Computed values

PBEsol on HSE06 geometries run on wurtzite gallium nitride (No. 186), Mn incorporated on the Ga sublattice neighboring a Ga monovacancy (Mn_Ga–V_Ga), charge +1, spin 2, about C1 symmetry, nucleus: Ga with 4 N at 1.92 to 1.95 Å, 5.57 Å from the atom with the most spin (remark: a state with opposed spins is lower; the ground state is unsure; the isotropic part lacks core polarization) finished: isotropic ⁶⁹Ga hyperfine coupling a = -20.2 MHz, axial ⁶⁹Ga hyperfine coupling b (A∥ = a + 2b) = -0.32 MHz